DFT results

Task: estimate the r2SCAN+rVV10 result for hexagonal CsTi₃Bi₂Sb₃ (No. 194).
Answer: density 6.69 g/cm³, energy above competing phases 20 meV/atom, cohesive energy 3.72 eV/atom and states at Fermi level 0.50 per eV per atom

Q: What does HSE06 give for orthorhombic LiBaSb (No. 62)?
A: The calculated band gap is 1.03 eV.

Task: estimate the r2SCAN result for tetragonal LaCuAl₃ (No. 107).
Answer: formation energy -0.51 eV/atom

Q: What does r2SCAN give for rhombohedral Mg₂AlTaO₆ (No. 146)?
A: The formation energy is -3.12 eV/atom.

Q: What does DD-r2SCANH with spin-orbit coupling give for tetragonal Rb₂MgCl₄ (No. 139)?
A: The excess of the least direct gap over the band gap by DD-r2SCANH is 0.18 eV.

Task: estimate the the study of a defect (r2SCAN+rVV10, against HSE06's band edges) result for the point defect Hᵢ in tetragonal CsPb₂F₅ (No. 139).
Answer: defect's formation energy in mid-gap, under the growth that favours it 0.99 eV

Task: estimate the r2SCAN, with faces that a learned potential relaxed and DFT didn't result for trigonal KYCu₂P₂ (No. 164) (face: (0 0 1)).
Answer: formation energy of a 5 nm particle, from slabs that a learned potential relaxed and DFT didn't -0.724 eV per atom

Task: estimate the r2SCAN result for Mg2Ni5B2 (R-3m).
Answer: density 6.03 g/cm³, energy above competing phases 34 meV/atom, cohesive energy 4.63 eV/atom and states at Fermi level 0.47 per eV per atom

Task: estimate the r2SCAN result for tetragonal magnesium indium selenide (No. 82).
Answer: net magnetic moment 0.00 μB/atom

Task: estimate the VASP (PBE, k-mesh) result for NV⁻ in 3C-SiC with cap Ge+Ge+Ge.
Answer: zero-phonon line 0.8135 eV, radiative lifetime 157 ns and Stark dipole along z 1.63 D

Task: estimate the r2SCAN+rVV10 result for tetragonal Ba₂Se₂S (No. 109).
Answer: net magnetic moment 0.00 μB/atom

Q: What does r2SCAN give for orthorhombic LaCd₃P₃ (No. 62)?
A: The volume is 23.1 Å³/atom.

Q: What does r2SCAN give for Mg4P6N12S (I-43m)?
A: The density is 2.82 g/cm³, the energy above competing phases is -98 meV/atom and the cohesive energy is 4.83 eV/atom.

Q: What does HSE06 give for cubic Hg₃TeO₆ (No. 206)?
A: The calculated least direct gap is 2.54 eV.

Q: What does r2SCAN give for tetragonal Ir₅Ga₄Sn (No. 107)?
A: The bulk modulus is 219 GPa.

Task: estimate the r2SCAN+rVV10 result for the (111) surface of NaLiPtGa (F-43m).
Answer: surface energy 0.55 J/m2

Q: What does our DFT code (r2SCAN) give for zinc-doped GaAs containing 35 mol% AlAs, with a dopant concentration of 10^16.4 cm⁻³, after growth in 10^−1 bar of hydrogen at 675 °C and anion share 0.6 followed by annealing at 400 °C (remark: in holes, at the solubility limit)?
A: The log10 of the doping limit per cm³ is 20.22.

Task: estimate the r2SCAN result for tetragonal MgZnCl₄ (No. 82).
Answer: formation energy -1.72 eV/atom

Task: estimate the r2SCAN result for orthorhombic MoCoP (012) (No. 62).
Answer: surface energy 2.36 J/m2

Task: estimate the r2SCAN result for LuCu2InO4 (P-3m1).
Answer: bulk modulus 137 GPa, shear modulus 39 GPa and Young's modulus 107 GPa

Task: estimate the r2SCAN result for Al2O3: α-Al2O3 with 1 Ga and 1 O added, and 1 Al removed, structure 574e94.
Answer: energy from the start -0.32 eV

Task: estimate the r2SCAN result for LaGdCu4 (P6/mmm).
Answer: net magnetic moment 0.00 μB/atom

Task: estimate the the study of doping limits (r2SCAN, against HSE06's band edges) result for wurtzite-derived Zn₃MoN₄.
Answer: p-type doping limit above the valence-band top 0.96 eV, n-type doping limit below the conduction-band bottom 0.04 eV and higher doping limit 0.96 eV

Q: What does r2SCAN give for TiN: the TiN(001) surface with 2 Cl and 1 H added, and 1 Ti removed, structure 23adff?
A: The energy from the start is -2.09 eV.